non-SCC DFTB (tight binding) predicts that silicon dioxide (space group #152) (+3.6% isotropic strain within the (0001) plane) (remark: doubtful) has a strain energy Es of 7.115 meV per atom and an avg. in-plane stress (+ = tension) of 2.481 GPa.

SCAN predicts that an ultrathin sheet of Bi2PbSe4 (uniaxial strain of +1% in the sheet plane, transverse to the shortest primitive vector) has a strain energy Es of 0.562 meV per atom and a uniaxial stress as force per unit width (positive for tension) of 0.885 N/m.

MACE-MPA-0 (machine-learned potential) predicts that cadmium metastannate (space group #12) (+1% isotropic strain within the (001) plane) has a strain energy Es of 1.406 meV per atom and an avg. in-plane stress (+ = tension) of 1.597 GPa.

PET-MAD-S 1.6 (machine-learned potential) gives Hf2VCN2 (space group Immm) (+2.4% biaxial strain in the (001) plane, other dimensions held) a strain energy Es of 23.46 meV per atom and an avg. in-plane stress (+ = tension) of 13.63 GPa.

SevenNet-l3i5+D3(BJ) (machine-learned potential) gives ordered Ba0.5Sr0.5HfO3 (space group #25) (+1% isotropic strain within the (100) plane) (remark: doubtful) a strain energy Es of 3.277 meV per atom and an avg. in-plane stress (+ = tension) of 3.598 GPa.

PET-OMat-S (machine-learned potential) predicts that Ba2AlTaO6 (space group P4/mmm) (-1% biaxial strain in the (100) plane) has a strain energy Es of 2.446 meV per atom and an avg. in-plane stress (+ = tension) of -3.038 GPa.

PET-OMat-S (machine-learned potential) gives calcium carbonate (space group #62) (+1% isotropic strain within the (010) plane) a strain energy Es of 0.763 meV per atom and an avg. in-plane stress (+ = tension) of 0.915 GPa.

MACE-MPA-0 (machine-learned potential) predicts that an ultrathin sheet of gallium(II) telluride (under an in-plane biaxial strain of +1.2%) has a strain energy Es of 2.242 meV per atom and an average in-plane stress (tensile positive) of 0.783 N/m.

PET-OMAD-S+D3(BJ) (machine-learned potential) gives trigonal tellurium (space group #154) ([11-20] axis strained uniaxially by +0.8%) (remark: doubtful) a strain energy Es of -0.097 meV per atom and a stress along the uniaxial loading direction (positive for tension) of -0.061 GPa.

GFN1-xTB (tight binding) predicts that GaAlP2 (space group R3m) (+1% biaxial strain in the (11-20) plane) has a strain energy Es of 1.931 meV per atom and an avg. in-plane stress (+ = tension) of 1.395 GPa.

PET-OMat-S (machine-learned potential) predicts that AlIn2Sc4N7 (space group #160) ([0001] axis strained uniaxially by -0.75%) has a strain energy Es of 0.706 meV per atom and a stress along the uniaxial loading direction (positive for tension) of -2.581 GPa.

CHGNet 0.3.0 (machine-learned potential) predicts that IrRu (space group #187) (-1.2% isotropic strain within the (0001) plane) has a strain energy Es of 4.192 meV per atom and an avg. in-plane stress (+ = tension) of -4.115 GPa.

revPBE+D3(BJ) gives GeSiO4 (space group Cmmm) (+1% uniaxial strain along [100]) a strain energy Es of 1.286 meV per atom and a stress along the uniaxial loading direction (positive for tension) of 4.671 GPa.

PET-OMat-S (machine-learned potential) gives CrPdOSe (space group Pm) (+1.5% uniaxial strain along [100]) (remark: doubtful: it relaxed to a cell whose proportions differ from the given one's by over 8%) a strain energy Es of 1.123 meV per atom and a stress along the uniaxial loading direction (positive for tension) of 1.290 GPa.

CHGNet 0.3.0 (machine-learned potential) predicts that Ti5CN4 (space group #71) ([001] axis strained uniaxially by -2.4%) has a strain energy Es of 3.820 meV per atom and a stress along the uniaxial loading direction (positive for tension) of -5.159 GPa.

DFT-PBEsol gives PdCu4Al4Sn (space group Cm) (+1.5% biaxial strain in the (001) plane, other dimensions held) a strain energy Es of 5.600 meV per atom and an avg. in-plane stress (+ = tension) of 4.080 GPa.

PET-OMAD-S (machine-learned potential) gives ZrPtSi (space group Pnma) (+2.25% biaxial strain in the (001) plane, other dimensions held) a strain energy Es of 19.42 meV per atom and an avg. in-plane stress (+ = tension) of 8.155 GPa.

DFT-PBEsol predicts that scandium orthoaluminate (space group #155) ([0001] axis strained uniaxially by +1%) has a strain energy Es of 0.717 meV per atom and a stress along the uniaxial loading direction (positive for tension) of 2.580 GPa.

DFT-PBE gives cubic BZO (space group #221) (+4.5% isotropic strain within the (001) plane) a strain energy Es of 53.16 meV per atom and an avg. in-plane stress (+ = tension) of 11.54 GPa.

PET-OMat-S (machine-learned potential) predicts that ordered Sc0.8In0.2N (space group #166) (+1% isotropic strain within the (0001) plane) has a strain energy Es of 3.132 meV per atom and an avg. in-plane stress (+ = tension) of 4.180 GPa.

DFT-PBEsol predicts that Al3P2As (space group #156) (-0.8% isotropic strain within the (0001) plane) has a strain energy Es of 1.580 meV per atom and an avg. in-plane stress (+ = tension) of -1.449 GPa.

GFN1-xTB (tight binding) predicts that Ti4TaC5 (space group #166) (+1.5% isotropic strain within the (0001) plane) has a strain energy Es of 6.871 meV per atom and an avg. in-plane stress (+ = tension) of 7.489 GPa.

DFT (r2SCAN) predicts that TaVSn2S6TeSe (space group P3m1) (+1.6% biaxial strain in the (0001) plane) (remark: doubtful: it includes the strain energy of another functional's geometry) has a strain energy Es of 12.40 meV per atom.

Buckingham (force field) gives TiO2(B) (space group C2/m) (+3% biaxial strain in the (001) plane) a strain energy Es of 23.22 meV per atom and an avg. in-plane stress (+ = tension) of 9.683 GPa.